Simulation summary

Calculations on a Zr(Hf) center in HfTaMn₂ (space group P4/mmm) (1 in every 8 substituted) with r2SCAN yield an a-axis length of 3.091 Å, a cell parameter along the c axis of 6.215 Å, a mean dopant–neighbour distance over the 8 closest atoms of 2.730 Å and a lattice volume change on a per-atom basis of 0.197 %. With HSE06, we obtain for a (110) slab of RuCoCu₂ (space group P4/mmm) (3.5-Å-thick slab) a N(E) within ~0.2 eV of EF of 0.386 states/eV per atom, a spin polarization near the Fermi level of -18.16 % and a maximum local spin moment of 2.071 Bohr magnetons.